Relaxed structures from a DFT study of TiF4 adsorbed on Al-terminated Al3Ti(110) precovered with 5.7 C2H5 per nm²

They can include metastable forms and reference structures, such as a clean host or a free molecule. Learned potentials proposed many of the starting structures, and made any amorphous part.

A slab (Al66C16F4H40Ti19), relaxed in rev-vdW-DF2 with the first 48 atoms held:
145
Lattice="10.842 0 0 -2.7105 12.9145 0 0 0 27.5" pbc="T T F"
Al 1.355 2.152 6
Al 4.066 2.152 6
Al 6.776 2.152 6
Al 9.487 2.152 6
Al -1.355 6.457 6
Al 1.355 6.457 6
Al 4.066 6.457 6
Al 6.776 6.457 6
Al -1.355 10.762 6
Al 1.355 10.762 6
Al 4.066 10.762 6
Al 6.776 10.762 6
Al 0 0 7.355
Ti 2.711 0 7.355
Al 5.421 0 7.355
Ti 8.132 0 7.355
Ti 0 4.305 7.355
Al 2.71 4.305 7.355
Ti 5.421 4.305 7.355
Al 8.132 4.305 7.355
Al 0 8.61 7.355
Ti 2.711 8.61 7.355
Al 5.421 8.61 7.355
Ti 8.131 8.61 7.355
Al 1.355 2.152 8.71
Al 4.066 2.152 8.71
Al 6.776 2.152 8.71
Al 9.487 2.152 8.71
Al -1.355 6.457 8.71
Al 1.355 6.457 8.71
Al 4.066 6.457 8.71
Al 6.776 6.457 8.71
Al -1.355 10.762 8.71
Al 1.355 10.762 8.71
Al 4.066 10.762 8.71
Al 6.776 10.762 8.71
Ti 0 0 10.066
Al 2.711 0 10.066
Ti 5.421 0 10.066
Al 8.132 0 10.066
Al 0 4.305 10.066
Ti 2.71 4.305 10.066
Al 5.421 4.305 10.066
Ti 8.132 4.305 10.066
Ti 0 8.61 10.066
Al 2.711 8.61 10.066
Ti 5.421 8.61 10.066
Al 8.131 8.61 10.066
Al 1.343 2.157 11.282
Al 4.067 6.48 11.308
Al 1.361 10.791 11.308
Al 4.065 10.791 11.338
Al 6.75 2.141 11.423
Al -1.342 6.431 11.415
Al 6.773 6.421 11.449
Al 6.779 10.755 11.433
Al 9.491 2.113 11.483
Al 4.041 2.164 11.471
Al 1.386 6.453 11.548
Al -1.353 10.763 11.455
Ti 2.731 8.714 12.635
Ti -0.009 4.291 12.72
Ti -0.027 12.905 12.725
Ti 5.391 12.868 12.742
Ti 5.36 4.337 12.829
Ti 8.14 8.564 12.776
Al 8.12 4.213 12.915
Al -0.01 8.575 12.903
Al 5.443 8.654 12.878
Al 8.098 12.825 12.939
Al 5.385 0.055 12.973
Al 2.684 4.316 12.962
Al 1.303 2.168 13.837
Al 3.911 6.576 13.902
Al 1.296 10.759 13.945
Al 4.061 10.776 14.044
Al 6.752 2.115 14.17
Al 9.437 6.384 14.175
Al 6.731 6.549 14.178
Al 9.522 2.15 14.332
Al 3.995 2.181 14.339
Al -1.41 10.655 14.288
Al 6.75 10.75 14.282
Al 0.872 5.506 15.118
Ti 2.585 8.65 15.215
H 5.47 4.592 15.423
F 1.202 7.31 15.514
H 7.19 4.571 15.725
C 6.323 5.252 15.729
F 3.804 7.146 15.666
F 1.342 10.12 15.685
F 3.855 10.081 15.761
H -0.161 12.091 15.962
C -1.083 11.511 16.118
H -1.88 12.273 16.142
H 0.048 1.118 16.214
H 2.261 1.777 16.177
C 6.663 1.914 16.188
H 3.006 4.771 16.226
H 3.567 0.652 16.281
C 9.897 1.601 16.27
C 3.366 1.735 16.252
H 8.686 5.631 16.301
C -1.165 6.115 16.253
C 6.567 10.63 16.31
H 4.614 12.755 16.287
H 5.574 0.017 16.388
H 9.198 0.777 16.483
H -1.409 8.273 16.542
H 7.417 8.622 16.484
H 7.588 2.361 16.57
H 5.856 2.553 16.558
C 1.97 4.792 16.609
H 5.654 8.661 16.556
H 5.659 11.155 16.63
C 6.527 0.482 16.69
H 1.712 3.73 16.738
H -0.55 5.327 16.735
H 7.406 11.203 16.721
C 6.56 9.204 16.853
C -1.124 7.38 17.115
C 6.076 5.739 17.163
H -0.094 3.308 17.34
H 5.152 6.32 17.261
C 9.915 2.6 17.431
H 8.994 3.199 17.509
H 4.091 3.406 17.529
H 6.901 6.374 17.518
H -0.115 7.566 17.503
H -0.131 10.122 17.517
C -0.986 10.809 17.473
C 3.783 2.354 17.599
H -1.887 10.233 17.723
H 6.588 0.418 17.792
H 6.005 4.877 17.85
H 2.23 6.563 17.88
C 1.937 5.504 17.964
H 9.039 7.309 17.981
H 6.602 9.183 17.958
H 4.611 1.793 18.052
H 2.945 2.317 18.316
H -0.846 11.555 18.276
H 10.041 2.08 18.396
H 0.934 5.481 18.422
H 2.627 5.036 18.686

A slab (Al66C16F4H40Ti19), relaxed in rev-vdW-DF2 with the first 48 atoms held:
145
Lattice="10.842 0 0 -2.7105 12.9145 0 0 0 27.5" pbc="T T F"
Al 1.355 2.152 6
Al 4.066 2.152 6
Al 6.776 2.152 6
Al 9.487 2.152 6
Al -1.355 6.457 6
Al 1.355 6.457 6
Al 4.066 6.457 6
Al 6.776 6.457 6
Al -1.355 10.762 6
Al 1.355 10.762 6
Al 4.066 10.762 6
Al 6.776 10.762 6
Al 0 0 7.355
Ti 2.711 0 7.355
Al 5.421 0 7.355
Ti 8.132 0 7.355
Ti 0 4.305 7.355
Al 2.71 4.305 7.355
Ti 5.421 4.305 7.355
Al 8.132 4.305 7.355
Al 0 8.61 7.355
Ti 2.711 8.61 7.355
Al 5.421 8.61 7.355
Ti 8.131 8.61 7.355
Al 1.355 2.152 8.71
Al 4.066 2.152 8.71
Al 6.776 2.152 8.71
Al 9.487 2.152 8.71
Al -1.355 6.457 8.71
Al 1.355 6.457 8.71
Al 4.066 6.457 8.71
Al 6.776 6.457 8.71
Al -1.355 10.762 8.71
Al 1.355 10.762 8.71
Al 4.066 10.762 8.71
Al 6.776 10.762 8.71
Ti 0 0 10.066
Al 2.711 0 10.066
Ti 5.421 0 10.066
Al 8.132 0 10.066
Al 0 4.305 10.066
Ti 2.71 4.305 10.066
Al 5.421 4.305 10.066
Ti 8.132 4.305 10.066
Ti 0 8.61 10.066
Al 2.711 8.61 10.066
Ti 5.421 8.61 10.066
Al 8.131 8.61 10.066
Al 1.335 2.165 11.315
Al 4.065 6.472 11.312
Al 1.357 10.794 11.315
Al 4.062 10.777 11.336
Al 6.794 2.12 11.389
Al 6.776 6.421 11.447
Al 6.75 10.736 11.441
Al -1.363 10.763 11.447
Al 4.057 2.15 11.456
Al -1.335 6.455 11.45
Al 9.482 2.129 11.6
Al 1.387 6.465 11.559
Ti 2.722 8.71 12.643
Ti 2.655 0.011 12.709
Ti 0.018 4.342 12.751
Ti 5.42 4.277 12.823
Ti 8.139 8.575 12.767
Ti 5.334 12.854 12.77
Al 5.345 0.02 12.925
Al 2.747 4.268 12.9
Al 8.13 4.325 12.888
Al -0.016 8.624 12.898
Al 5.439 8.607 12.868
Al 8.065 12.793 12.874
Al 1.188 2.156 13.881
Al 3.933 6.555 13.908
Al 6.791 2.148 14.013
Al 4.047 10.733 14.02
Al 1.263 10.787 13.967
Al 6.735 6.517 14.208
Al 4.002 2.098 14.32
Al -1.33 6.576 14.316
Al 6.76 10.614 14.273
Al -1.409 10.928 14.32
H 8.548 0.145 14.721
Al 1.303 5.467 14.909
Al 9.916 3.697 15.057
C 8.008 1.035 15.192
Ti 2.555 8.653 15.216
H 8.885 1.642 15.467
H 5.572 4.551 15.476
F 1.232 7.235 15.523
F 3.816 7.186 15.66
F 1.271 10.091 15.698
C 6.34 5.285 15.823
F 3.801 10.124 15.764
H 7.267 4.681 15.864
H 0.906 0.831 15.993
C -1.141 11.68 16.221
H 4.437 0.578 16.253
C 3.978 1.584 16.294
H 3.267 4.705 16.3
H 7.004 8.196 16.286
C 6.625 10.349 16.3
H -0.08 11.965 16.295
H 3.894 12.64 16.254
C -1.372 6.681 16.363
H -1.786 8.83 16.362
C 7.369 0.486 16.475
H 2.925 1.408 16.564
C 2.194 4.74 16.556
H 8.492 6.268 16.647
H 5.328 8.62 16.639
H 7.768 12.679 16.596
C -1.993 12.87 16.646
H 1.904 3.679 16.663
H 7.586 10.687 16.7
H 5.86 11.029 16.697
H -0.633 6.015 16.838
C 6.363 8.934 16.794
C -1.227 8.088 16.95
H -1.265 10.841 16.925
C 9.851 3.275 17.016
H -0.181 8.417 16.969
H 8.124 0.021 17.129
H 6.882 1.274 17.058
H 10.106 2.2 17.062
H 5.621 2.826 17.061
C 5.968 5.75 17.234
H 5.014 6.286 17.264
C 4.646 2.429 17.377
H -0.097 3.785 17.413
H 7.722 3.149 17.552
H 4.029 3.295 17.648
H 0.952 0.28 17.676
H 6.731 6.419 17.656
H 2.373 6.521 17.821
C 8.664 3.559 17.939
H 5.884 4.887 17.914
C 2.027 5.478 17.889
H 6.574 8.843 17.875
H -1.61 8.138 17.984
H 8.514 4.638 18.082
H 0.978 5.514 18.224
H 4.811 1.846 18.301
H 2.606 5 18.698
H 8.825 3.117 18.936

A slab (Al66C16F4H40Ti19), relaxed in rev-vdW-DF2 with the first 48 atoms held:
145
Lattice="10.842 0 0 -2.7105 12.9145 0 0 0 27.5" pbc="T T F"
Al 1.355 2.152 6
Al 4.066 2.152 6
Al 6.776 2.152 6
Al 9.487 2.152 6
Al -1.355 6.457 6
Al 1.355 6.457 6
Al 4.066 6.457 6
Al 6.776 6.457 6
Al -1.355 10.762 6
Al 1.355 10.762 6
Al 4.066 10.762 6
Al 6.776 10.762 6
Al 0 0 7.355
Ti 2.711 0 7.355
Al 5.421 0 7.355
Ti 8.132 0 7.355
Ti 0 4.305 7.355
Al 2.71 4.305 7.355
Ti 5.421 4.305 7.355
Al 8.132 4.305 7.355
Al 0 8.61 7.355
Ti 2.711 8.61 7.355
Al 5.421 8.61 7.355
Ti 8.131 8.61 7.355
Al 1.355 2.152 8.71
Al 4.066 2.152 8.71
Al 6.776 2.152 8.71
Al 9.487 2.152 8.71
Al -1.355 6.457 8.71
Al 1.355 6.457 8.71
Al 4.066 6.457 8.71
Al 6.776 6.457 8.71
Al -1.355 10.762 8.71
Al 1.355 10.762 8.71
Al 4.066 10.762 8.71
Al 6.776 10.762 8.71
Ti 0 0 10.066
Al 2.711 0 10.066
Ti 5.421 0 10.066
Al 8.132 0 10.066
Al 0 4.305 10.066
Ti 2.71 4.305 10.066
Al 5.421 4.305 10.066
Ti 8.132 4.305 10.066
Ti 0 8.61 10.066
Al 2.711 8.61 10.066
Ti 5.421 8.61 10.066
Al 8.131 8.61 10.066
Al 6.791 2.162 11.288
Al 1.359 6.428 11.337
Al 4.063 6.429 11.309
Al 1.347 10.738 11.312
Al 1.374 2.156 11.426
Al -1.356 6.465 11.43
Al -1.35 10.799 11.437
Al 6.767 10.788 11.427
Al 4.083 2.14 11.483
Al 9.485 2.191 11.469
Al 6.776 6.457 11.451
Al 4.03 10.772 11.538
Ti 2.696 8.511 12.635
Ti 8.139 0.009 12.716
Ti 5.456 4.315 12.728
Ti 0.032 4.353 12.752
Ti 8.131 8.655 12.765
Al 0.001 0.08 12.883
Al 8.171 4.39 12.924
Al -0.009 8.571 12.865
Al 5.433 8.648 12.898
Ti 0.05 12.878 12.85
Al 5.434 0.006 12.961
Al 2.75 4.245 12.998
Al 6.823 2.146 13.855
Al 4.126 6.461 13.941
Al 1.534 10.654 13.902
Al 1.363 6.449 14.043
Al -1.303 10.65 14.144
Al 1.384 2.18 14.172
Al 6.825 10.829 14.225
Al 9.452 2.151 14.306
Al -1.328 6.498 14.273
Al 6.832 6.58 14.267
Al 4.21 2.223 14.384
Al 4.405 11.687 14.988
Ti 2.839 8.565 15.217
H -0.115 12.758 15.243
F 4.225 9.905 15.534
C -0.89 12.025 15.614
H -1.813 12.622 15.64
F 4.083 7.097 15.679
F 1.622 10.068 15.667
F 1.574 7.126 15.764
H 5.576 5.056 15.871
H 7.566 2.626 15.996
H 0.104 4.233 16.137
H 7.303 4.931 16.068
C 6.48 5.664 16.061
C 1.033 2.262 16.172
C 8.665 2.6 16.169
H 2.463 12.703 16.231
H 8.916 3.662 16.333
C -1.164 6.678 16.301
C 6.674 11.004 16.286
H 0.13 1.672 16.376
C 4.151 2.382 16.429
H 8.902 8.726 16.376
H 3.381 3.166 16.495
H 6.825 8.822 16.517
H 7.633 11.517 16.465
H 6.675 0.577 16.64
H 1.8 4.274 16.597
H -0.272 6.144 16.647
H -0.186 8.612 16.564
C 3.499 12.497 16.553
H 1.833 1.729 16.698
C 0.874 3.684 16.698
H 8.819 6.135 16.715
H 5.948 11.741 16.678
H 3.664 1.448 16.754
C -1.135 8.116 16.811
H 5.967 3.47 17.068
C 6.574 9.715 17.108
H 0.458 11.161 17.138
C -0.525 11.635 17.053
H 8.919 0.723 17.311
C 5.251 2.727 17.435
C 6.356 6.321 17.438
C 8.89 1.811 17.467
H 5.484 6.982 17.502
H 5.556 9.56 17.488
H -1.265 10.934 17.47
H 5.815 1.84 17.743
H 7.24 6.916 17.703
H -0.523 12.53 17.7
H 0.592 3.713 17.767
H -1.248 8.163 17.91
H 3.013 10.808 17.862
C 3.49 11.799 17.914
H 9.832 2.094 17.954
H 7.25 9.73 17.979
H 8.085 2.017 18.192
H 6.241 5.549 18.218
H 4.505 11.65 18.314
H 4.8 3.148 18.351
H 2.932 12.383 18.667

A slab (Al66C16F4H40Ti19), relaxed in rev-vdW-DF2 with the first 48 atoms held:
145
Lattice="10.842 0 0 -2.7105 12.9145 0 0 0 27.5" pbc="T T F"
Al 1.355 2.152 6
Al 4.066 2.152 6
Al 6.776 2.152 6
Al 9.487 2.152 6
Al -1.355 6.457 6
Al 1.355 6.457 6
Al 4.066 6.457 6
Al 6.776 6.457 6
Al -1.355 10.762 6
Al 1.355 10.762 6
Al 4.066 10.762 6
Al 6.776 10.762 6
Al 0 0 7.355
Ti 2.711 0 7.355
Al 5.421 0 7.355
Ti 8.132 0 7.355
Ti 0 4.305 7.355
Al 2.71 4.305 7.355
Ti 5.421 4.305 7.355
Al 8.132 4.305 7.355
Al 0 8.61 7.355
Ti 2.711 8.61 7.355
Al 5.421 8.61 7.355
Ti 8.131 8.61 7.355
Al 1.355 2.152 8.71
Al 4.066 2.152 8.71
Al 6.776 2.152 8.71
Al 9.487 2.152 8.71
Al -1.355 6.457 8.71
Al 1.355 6.457 8.71
Al 4.066 6.457 8.71
Al 6.776 6.457 8.71
Al -1.355 10.762 8.71
Al 1.355 10.762 8.71
Al 4.066 10.762 8.71
Al 6.776 10.762 8.71
Ti 0 0 10.066
Al 2.711 0 10.066
Ti 5.421 0 10.066
Al 8.132 0 10.066
Al 0 4.305 10.066
Ti 2.71 4.305 10.066
Al 5.421 4.305 10.066
Ti 8.132 4.305 10.066
Ti 0 8.61 10.066
Al 2.711 8.61 10.066
Ti 5.421 8.61 10.066
Al 8.131 8.61 10.066
Al 6.792 2.162 11.288
Al 1.36 6.428 11.337
Al 4.063 6.429 11.309
Al 1.348 10.738 11.313
Al 1.375 2.155 11.427
Al -1.355 6.465 11.43
Al -1.349 10.799 11.437
Al 6.768 10.787 11.426
Al 4.084 2.14 11.483
Al 9.485 2.19 11.469
Al 6.777 6.457 11.451
Al 4.03 10.771 11.538
Ti 2.697 8.51 12.636
Ti 8.14 0.009 12.715
Ti 5.457 4.315 12.727
Ti 0.033 4.353 12.752
Ti 8.132 8.655 12.765
Ti 0.051 12.878 12.85
Al 0.002 0.08 12.884
Al 8.171 4.391 12.924
Al -0.008 8.571 12.865
Al 5.435 8.647 12.897
Al 5.435 0.006 12.96
Al 2.75 4.244 12.998
Al 6.823 2.145 13.855
Al 4.128 6.46 13.942
Al 1.536 10.653 13.903
Al 1.364 6.448 14.043
Al -1.3 10.649 14.145
Al 1.385 2.18 14.173
Al 6.829 10.828 14.221
Al 9.452 2.152 14.306
Al -1.327 6.498 14.272
Al 6.834 6.581 14.268
Al 4.21 2.224 14.385
Al 4.411 11.681 14.986
Ti 2.842 8.564 15.217
H -0.108 12.752 15.249
F 4.231 9.899 15.536
C -0.886 12.022 15.617
H -1.808 12.621 15.642
F 4.085 7.095 15.68
F 1.624 10.066 15.668
F 1.575 7.125 15.765
H 5.578 5.059 15.873
H 7.565 2.638 15.995
H 7.306 4.932 16.071
C 6.482 5.666 16.063
C 1.034 2.258 16.173
C 8.664 2.604 16.168
H 0.105 4.229 16.151
H 2.463 12.691 16.227
H 8.923 3.663 16.335
C -1.161 6.677 16.3
C 6.677 11.006 16.282
H 0.13 1.669 16.375
C 4.152 2.378 16.43
H 8.902 8.723 16.377
H 3.38 3.159 16.501
H 6.818 8.823 16.512
H 7.635 11.521 16.459
C 3.502 12.492 16.548
H 6.671 0.575 16.631
H 1.803 4.269 16.604
H -0.269 6.143 16.646
H -0.185 8.612 16.557
H 1.833 1.722 16.697
C 0.877 3.678 16.706
H 8.822 6.134 16.715
H 5.951 11.742 16.675
H 3.67 1.441 16.753
C -1.131 8.115 16.809
H 5.954 3.484 17.076
C 6.58 9.717 17.106
H 0.456 11.154 17.143
C -0.526 11.629 17.057
H 8.891 0.722 17.308
C 5.252 2.724 17.436
C 6.359 6.324 17.439
C 8.883 1.811 17.464
H 5.488 6.987 17.502
H 5.566 9.569 17.498
H -1.267 10.928 17.47
H 5.831 1.842 17.728
H 7.245 6.918 17.705
H -0.525 12.523 17.705
H 0.599 3.702 17.775
H 9.834 2.075 17.946
H -1.239 8.163 17.908
H 3.029 10.805 17.865
C 3.499 11.8 17.913
H 7.267 9.729 17.968
H 8.087 2.031 18.194
H 6.242 5.553 18.22
H 4.516 11.66 18.311
H 4.799 3.123 18.361
H 2.938 12.383 18.664

A slab (Al66C16F4H40Ti19), relaxed in rev-vdW-DF2 with the first 48 atoms held:
145
Lattice="10.842 0 0 -2.7105 12.9145 0 0 0 27.5" pbc="T T F"
Al 1.355 2.152 6
Al 4.066 2.152 6
Al 6.776 2.152 6
Al 9.487 2.152 6
Al -1.355 6.457 6
Al 1.355 6.457 6
Al 4.066 6.457 6
Al 6.776 6.457 6
Al -1.355 10.762 6
Al 1.355 10.762 6
Al 4.066 10.762 6
Al 6.776 10.762 6
Al 0 0 7.355
Ti 2.711 0 7.355
Al 5.421 0 7.355
Ti 8.132 0 7.355
Ti 0 4.305 7.355
Al 2.71 4.305 7.355
Ti 5.421 4.305 7.355
Al 8.132 4.305 7.355
Al 0 8.61 7.355
Ti 2.711 8.61 7.355
Al 5.421 8.61 7.355
Ti 8.131 8.61 7.355
Al 1.355 2.152 8.71
Al 4.066 2.152 8.71
Al 6.776 2.152 8.71
Al 9.487 2.152 8.71
Al -1.355 6.457 8.71
Al 1.355 6.457 8.71
Al 4.066 6.457 8.71
Al 6.776 6.457 8.71
Al -1.355 10.762 8.71
Al 1.355 10.762 8.71
Al 4.066 10.762 8.71
Al 6.776 10.762 8.71
Ti 0 0 10.066
Al 2.711 0 10.066
Ti 5.421 0 10.066
Al 8.132 0 10.066
Al 0 4.305 10.066
Ti 2.71 4.305 10.066
Al 5.421 4.305 10.066
Ti 8.132 4.305 10.066
Ti 0 8.61 10.066
Al 2.711 8.61 10.066
Ti 5.421 8.61 10.066
Al 8.131 8.61 10.066
Al 6.8 2.176 11.287
Al 1.359 6.434 11.346
Al 4.058 6.446 11.312
Al 1.354 10.751 11.323
Al 1.365 2.142 11.44
Al 9.484 6.448 11.441
Al 6.771 6.459 11.445
Al -1.359 10.756 11.442
Al 6.762 10.787 11.432
Al 4.087 2.162 11.474
Al 9.494 2.188 11.463
Al 4.037 10.782 11.524
Ti 2.668 8.561 12.632
Ti 8.138 0.031 12.7
Ti 5.446 4.339 12.733
Ti 0.032 4.342 12.778
Ti 8.106 8.617 12.763
Ti 0.049 12.892 12.751
Al 0.031 0.032 12.937
Al 5.427 0.013 12.928
Al 8.173 4.39 12.91
Al -0.041 8.605 12.864
Al 5.409 8.653 12.888
Al 2.734 4.24 13.047
Al 6.816 2.14 13.852
Al 4.081 6.49 13.946
Al 1.344 6.513 14.042
Al 1.436 10.778 13.958
Al 1.381 2.13 14.211
Al -1.3 10.827 14.223
Al 6.795 10.904 14.209
Al 9.465 2.15 14.305
Al -1.355 6.621 14.347
Al 6.809 6.594 14.254
Al 4.189 2.202 14.366
Al 4.371 11.769 14.966
Ti 2.841 8.648 15.2
F 4.258 9.966 15.473
F 1.522 7.248 15.749
F 4.057 7.156 15.677
F 1.728 10.194 15.692
H 5.467 5.024 15.816
H 7.559 2.604 15.95
H 7.186 4.806 15.955
C 6.405 5.582 15.986
H -0.315 9.436 16.079
C -1.045 10.253 16.149
C 1.02 1.732 16.18
C 8.651 2.52 16.162
H 3.674 3.699 16.232
H 2.385 12.708 16.218
H 0.11 1.116 16.272
H -0.191 5.448 16.317
C -1.069 6.114 16.312
C 6.668 11.003 16.264
H 1.836 1.04 16.44
C 4.114 2.691 16.358
H 8.928 3.561 16.395
H -1.979 9.761 16.438
H 8.911 5.458 16.504
H 7.038 8.844 16.512
H 7.592 11.575 16.461
C 3.432 12.549 16.535
H 6.557 0.649 16.63
H 5.886 11.677 16.66
H 3.31 2.06 16.752
H 0.26 11.851 16.917
H 0.022 3.481 17.031
H 1.769 3.652 16.96
C 0.963 2.928 17.136
H 6.118 3.249 17.114
C 6.624 9.699 17.069
H 8.71 0.581 17.209
C -0.619 11.258 17.219
H 5.591 9.429 17.324
C 8.791 1.654 17.417
C 5.192 2.761 17.439
C 6.363 6.231 17.37
H -0.02 7.696 17.414
H 5.538 6.948 17.463
C -0.949 7.115 17.464
H 9.063 7.833 17.488
H -1.423 11.971 17.457
H 7.292 6.762 17.607
H 5.445 1.765 17.82
H 3.013 10.836 17.835
H 9.754 1.813 17.915
C 3.46 11.84 17.891
H 7.183 9.782 18.017
H 6.218 5.463 18.15
H 8.007 1.904 18.152
H 1.044 2.611 18.191
H -0.352 10.745 18.161
H 4.813 3.342 18.299
H 4.484 11.722 18.28
H -0.949 6.582 18.431
H 2.891 12.399 18.655

A slab (Al66C16F4H40Ti19), relaxed in rev-vdW-DF2 with the first 48 atoms held:
145
Lattice="10.842 0 0 -2.7105 12.9145 0 0 0 27.5" pbc="T T F"
Al 1.355 2.152 6
Al 4.066 2.152 6
Al 6.776 2.152 6
Al 9.487 2.152 6
Al -1.355 6.457 6
Al 1.355 6.457 6
Al 4.066 6.457 6
Al 6.776 6.457 6
Al -1.355 10.762 6
Al 1.355 10.762 6
Al 4.066 10.762 6
Al 6.776 10.762 6
Al 0 0 7.355
Ti 2.711 0 7.355
Al 5.421 0 7.355
Ti 8.132 0 7.355
Ti 0 4.305 7.355
Al 2.71 4.305 7.355
Ti 5.421 4.305 7.355
Al 8.132 4.305 7.355
Al 0 8.61 7.355
Ti 2.711 8.61 7.355
Al 5.421 8.61 7.355
Ti 8.131 8.61 7.355
Al 1.355 2.152 8.71
Al 4.066 2.152 8.71
Al 6.776 2.152 8.71
Al 9.487 2.152 8.71
Al -1.355 6.457 8.71
Al 1.355 6.457 8.71
Al 4.066 6.457 8.71
Al 6.776 6.457 8.71
Al -1.355 10.762 8.71
Al 1.355 10.762 8.71
Al 4.066 10.762 8.71
Al 6.776 10.762 8.71
Ti 0 0 10.066
Al 2.711 0 10.066
Ti 5.421 0 10.066
Al 8.132 0 10.066
Al 0 4.305 10.066
Ti 2.71 4.305 10.066
Al 5.421 4.305 10.066
Ti 8.132 4.305 10.066
Ti 0 8.61 10.066
Al 2.711 8.61 10.066
Ti 5.421 8.61 10.066
Al 8.131 8.61 10.066
Al 6.786 2.156 11.283
Al 1.369 6.451 11.331
Al 6.783 6.455 11.32
Al -1.369 10.759 11.289
Al 1.369 2.15 11.431
Al 1.323 10.732 11.449
Al 4.05 10.775 11.442
Al 4.096 2.125 11.479
Al 9.482 2.177 11.458
Al -1.344 6.46 11.464
Al 4.08 6.462 11.498
Al 6.779 10.781 11.466
Ti 8.107 0.024 12.723
Ti 0.034 4.309 12.742
Ti 5.468 4.301 12.736
Ti 2.689 8.601 12.738
Ti 8.127 8.602 12.731
Ti -0.022 12.882 12.726
Al 10.809 0.082 12.946
Al 8.174 4.333 12.923
Al -0.017 8.555 12.924
Al 2.676 12.819 12.947
Al 2.758 4.223 13.042
Al 5.406 8.682 13.018
Al 6.767 2.119 13.844
Al 1.382 6.437 13.93
Al 6.777 6.475 13.915
Al -1.389 10.762 13.853
Al 1.363 2.074 14.226
Al 4.12 2.106 14.311
Al 9.432 2.175 14.288
Al -1.342 6.406 14.331
Al 4.076 6.464 14.342
Al 1.283 10.712 14.26
Al 4.037 10.723 14.264
Al 6.796 10.832 14.259
H 8.12 3.452 16.052
H -0.002 9.457 16.075
H 5.57 1.163 16.186
C 4.762 1.917 16.243
C 8.96 2.748 16.187
C 0.778 10.235 16.176
C 7.349 11.127 16.198
C 3.907 11.376 16.192
H 8.145 11.895 16.171
H 4.624 12.213 16.213
C 1.329 2.031 16.261
H 5.963 3.758 16.329
C 4.211 6.782 16.34
H 2.915 11.847 16.288
H 2.579 3.814 16.397
C -1.339 6.496 16.358
H 4.769 7.734 16.408
H 8.667 9.392 16.445
H 9.799 3.37 16.537
H 0.858 4.144 16.549
H 2.075 1.288 16.577
H 0.352 1.664 16.607
H -0.905 7.482 16.6
H 1.649 9.714 16.601
H -0.616 5.75 16.728
H 7.386 6.999 16.659
H 2.216 7.628 16.676
H 6.509 11.604 16.724
H -0.552 11.899 16.701
H 3.972 1.436 16.842
C 1.642 3.418 16.818
H 4.865 6.011 16.776
H 7.771 5.291 16.946
H 7.66 1.174 16.975
C 5.271 3.171 16.958
H 7.029 9.132 17.035
C 7.824 9.888 16.954
H 2.357 5.926 17.135
C 8.155 6.316 17.06
C 2.898 6.884 17.119
C 0.305 11.343 17.115
C 8.589 1.702 17.238
H 4.448 3.844 17.233
H 5.14 9.953 17.318
H 1.098 12.08 17.316
H 9.367 0.934 17.364
H 3.411 9.624 17.417
C 4.154 10.432 17.368
H 5.807 2.918 17.889
H 1.744 3.44 17.917
H 8.152 10.134 17.978
H 8.222 6.518 18.143
H -0.015 10.935 18.09
H 8.429 2.169 18.225
H 3.064 7.179 18.17
H 4.104 10.976 18.329
F -2.39 12.568 19.009
F 2.752 1.2 19.334
F 0.17 2.433 19.769
Ti 1.105 0.946 19.915
F 1.172 0.482 21.611
